Calculated properties

Q: What does RPBE give for a Si dangling bond (backed by three Si, a centre of the Pb family) near the interface of Si(110)/SiO2 interface (0.9 Å into the Si from interface 1, total charge 0, reaction: Si• + H2S → Si-SH + H) (remark: one path at one site in one model; the bonds that change differ from those named; the released atom ends up bonded, not free; not checked against measurements)?
A: The apparent activation energy relative to the separated neutral dangling bond and gas-phase H2S is 1.69 eV.

Task: estimate the RPBE result for a Si dangling bond (backed by three O) near the interface of SiO2 on Si0.75Ge0.25(110) strained to Si (4.3 Å into the amorphous SiO2 from interface 2, total charge 0, reaction: Si• + H2S → Si-SH + H) (remark: one path at one site in one model; the bonds that change differ from those named; an end point may not be fully relaxed; may include a change elsewhere in the stack; only one step of a longer route, starting from an intermediate; not checked against measurements).
Answer: apparent activation energy relative to the separated neutral dangling bond and gas-phase H2S 1.58 eV and energy of the final state with respect to the neutral dangling bond plus free H2S 1.40 eV